GW (G₀W₀@PBEsol) run on w-BN, -3% axial strain in the [112̄0] direction finished: computed energy gap = 6.47 eV; vs measured: unstrained BN (hexagonal, P63/mmc): band gap = 5.96 eV
hybrid DFT (HSE06) run on InVO4 [Cmcm], +1.5% biaxial strain in the (100) plane, other dimensions held finished: computed energy gap = 4.67 eV
PET-OMAD-S (machine-learned potential) run on wurtzite BeO, ε = -2.25% along [0001], all other strain components zero finished: strain energy per atom = 5.327 meV per atom, σ_uniaxial (tensile > 0) = -11.06 GPa
SevenNet-l3i5 (machine-learned potential) run on orthorhombic Ag₃Zr₆TiHf₂ [Cmmm, no. 65], -1.5% equibiaxial strain in (001) (remark: without LO-TO splitting) finished: maximum zone-center phonon frequency (no LO-TO splitting) = 207 1/cm
SCAN+rVV10 run on SnGeTe2 [P4/mmm] finished: computed energy gap = 0.00 eV
hybrid DFT (HSE06) run on La3AgO6 [P2/m] (remark: doubtful: it includes the strain energy of another functional's geometry) finished: heat of formation = -2.66 eV per atom
DFT (LDA) run on trigonal Ni₂Pt₇ [P3̄1m, no. 162] finished: electronic density of states near the Fermi level (within about 0.2 eV) = 1.706 states/eV per atom, spin polarization near the Fermi level = -39.44 %, largest single-site spin moment (m_max) = 0.840 μB
SOGGA run on Ta4W [R-3m], -1.5% uniaxial strain along [11-20] finished: electronic density of states near the Fermi level (within about 0.2 eV) = 1.050 states/eV per atom, strain energy per atom = 2.444 meV per atom, σ_uniaxial (tensile > 0) = -3.176 GPa
hybrid DFT (HSE06) run on cubic K₂RbP [Fm3̄m, no. 225] finished: average volume per atom = 32.4 Å3/atom
DFT-PBEsol run on rhombohedral Ga₃BSb₄ [R3m, no. 160] finished: heat of formation = 0.12 eV per atom
MACE-MPA-0 (machine-learned potential) run on tetragonal RuCoIr₈ [P4/m, no. 83] finished: bulk modulus B0 = 393 GPa
M11 run on YIn2ScN4 [Pm], on the lattice of YIn2GaN4 finished: computed direct band gap = 7.480 eV
hybrid DFT (HSE06) run on orthorhombic WNb₃Ta₂ [Cmmm, no. 65] finished: electronic density of states near the Fermi level (within about 0.4 eV) = 1.005 states/eV per atom, maximum phonon frequency at Γ (simulation cell) = 217.7 1/cm, Nb₅W–Ta₅W mixing energy (Cmmm endmembers as reference) = 4.669 meV per atom
hybrid DFT (HSE06) run on monoclinic TiNbTaSi₆ [P2, no. 3] finished: electronic density of states near the Fermi level (within about 0.2 eV) = 0.195 states/eV per atom
PET-OMAD-S (machine-learned potential) run on tetragonal HfO₂ [P4₂/nmc, no. 137], -3.6% equibiaxial strain in (001) finished: mean κ_lat (T = 300 K) = 7.058 W/(m K), κL perpendicular to c at 300 K = 8.006 W/(m K), c-axis κ_lat at 300 K = 5.161 W/(m K), directionally averaged lattice thermal conductivity at 300 K without isotope scattering = 7.069 W/(m K); vs measured: unstrained HfO2 (monoclinic, P21/c): thermal conductivity = 1.14 W/(m K); unstrained HfO2 (phase not stated): thermal conductivity = 1.14 W/(m K) (298 to 698 K)
DFT (r2SCAN) run on MgNb2Rh3 [P4/mmm] finished: heat of formation = -0.48 eV per atom
DFT (LDA) run on tetragonal WTa₂Ti [P4/mmm, no. 123] (remark: without LO-TO splitting) finished: maximum zone-center phonon frequency (no LO-TO splitting) = 251 1/cm
DFT-PBEsol run on hexagonal ZnSc₃N [P6₃/m, no. 176] (remark: doubtful) finished: room-temperature resistivity = 87.2 uOhm cm
DFT (r2SCAN) run on CsRbO2 [Imm2] finished: orientationally averaged effective hole mass (harmonic average) = 2.006 mₑ
hybrid DFT (HSE06) run on tetragonal ZnLiCsTe₂ [I4̄m2, no. 119] (remark: doubtful: it includes the strain energy of another functional's geometry) finished: heat of formation = -1.03 eV per atom
SevenNet-l3i5 (machine-learned potential) run on TiZnAl2 [I4/mmm] finished: lowest optical phonon frequency at Γ (imaginary shown as negative) = 93.34 1/cm
MS-PBEl run on rhombohedral W₃Mn₃Si₂ [R32, no. 155] finished: average volume per atom = 12.8 Å3/atom
hybrid DFT (HSE06) run on tetragonal Al₃In₂P₅ [I4̄m2, no. 119], pressurized to 2 GPa finished: computed direct band gap = 2.077 eV
DFT-PBEsol run on V2In [I4/mmm] finished: average volume per atom = 15.5 Å3/atom